DFT results

formula, space group, theory, AMSET-calculated electron mobility μe at 900 K [cm²/(V s)], peak n-type thermoelectric power factor S²σ at 900 K from AMSET [μW/(cm K²)], "n-type Seebeck coefficient S (10¹⁹ cm⁻³, 900 K, AMSET) [μV K⁻¹]", "ZT at optimal n-type doping (T = 900 K, assumed κL)", AMSET electron mobility along the second-best axis at 900 K [cm²/(V s)], intrinsic electron–polar-phonon scattering rate at 900 K [per ps]
Zn3V2O8, Cmce, "AMSET without the carriers' screening of phonons (r2SCAN's bands fitted to HSE06's, with spin-orbit coupling)", 0.0, 1.4, -613, 0.13, 0.0, 955.4
Sn7SiO16, Immm, "AMSET without the carriers' screening of phonons (r2SCAN's bands fitted to HSE06's, with spin-orbit coupling)", 22, 2.5, -243, 0.19, 20, 297.9